Computed values

- amorphous SiO2 with 4.1 OH per nm², reaction O-H* + RuO4 → O-RuO3(OH)* at a full inhibitor layer of 2,2,6,6-tetramethyl-3,5-heptanedione (enol) (bound by Hthd + OH* → C11H19O2* + H2O; 1.4 per nm²), less one molecule per cell,, 1.45 nm² cell: r2SCAN+rVV10 (remark: one patch of a glass that a learned potential made; the slab has a lower form) shortest reacting H–O bond distance in the transition-state structure, of 4 1.07 Å, TS H–O distance (reacting, longest of 4) 1.38 Å, reacting Ru···O separation at the transition state 2.20 Å
- NH2/NH-terminated amorphous Si3N4 (4.3 NH2/nm², 4.3 NH/nm²), reaction [C2HN3]H* + RuO4 → [C2HN3]ORuO2(OH)* at a full inhibitor layer of 1,2,4-triazole (bound by triazole + NH2* → C2H2N3* + NH3; 3.4 per nm²), less one molecule per cell,, A = 1.16 nm² per cell: r2SCAN+rVV10 (remark: one patch of a glass that a learned potential made; the slab has a lower form) reacting H···O separation at the transition state 1.50 Å, reacting C···O separation at the transition state 1.66 Å, reacting C···H separation at the transition state 1.18 Å
- disordered RuO2 layer on Ru(0001), with 3.8 OH per nm² (a model of ruthenium's native oxide), reaction Hf(NMe2)4 → C8H23HfN4* + H* (by C-H scission; Hf(NMe2)4 = tetrakis(dimethylamido)hafnium) at a full inhibitor layer of aniline (bound by aniline + OH* → C6H6N* + H2O; 3.8 per nm²), less one molecule per cell,, 1.57 nm² cell: r2SCAN+rVV10 (remark: its electronic state is in doubt; one patch of a glass that a learned potential made) reacting H···O separation at the transition state 1.28 Å, reacting C···H separation at the transition state 1.34 Å, reacting C···Ru separation at the transition state 4.10 Å
- native cobalt oxide, modelled as wurtzite CoO(0001) with 5.7 bridging OH/nm², reaction Ru(tmm)(CO)3 → C7H5O3Ru* + H* (by C-H scission, and then H2O leaves to the gas; Ru(tmm)(CO)3 = tricarbonyl(trimethylenemethane)ruthenium) at a full inhibitor layer of acetylacetone (enol) (bound by Hacac + OH* → C5H7O2* + H2O; 2.8 per nm²), A = 1.40 nm² per cell: r2SCAN+rVV10 reacting H···O separation at the transition state 1.07 Å, reacting C···Co separation at the transition state 2.86 Å, reacting C···H separation at the transition state 1.65 Å, reacting O···Co separation at the transition state 3.13 Å